gadolinium indate (GdInO3) (space group P6_3cm, hexagonal); r2SCAN+rVV10; incompressibility 158 GPa
YCu6Ga6 (space group Immm); DFT (r2SCAN); incompressibility 120 GPa
Mn5Li2F12 (space group P2_1/c, monoclinic); r2SCAN+U; incompressibility 81 GPa
D022 VAl3 (space group I4/mmm); DFT (r2SCAN); incompressibility 132 GPa